Calculated properties

Compound; Space group; Case; Theory; Remark; Computed widest DOS gap near the Fermi level E_F [eV]; Computed E_LUMO − E_HOMO [eV]
Pb8STe7; P-1; Sn substituting for Pb (site 2 of 4), 1 in 16; HISS; doubtful: the cells may differ in a second way, such as a distortion that only some of them made, so their differences needn't come from the stated change; 1.184; 1.184
Ca₃MnNiO₆; R3̄c; tin on the manganese site (Sn_Mn), 1 in 4; BEEF-vdW; not the ground state; 1.156; 1.156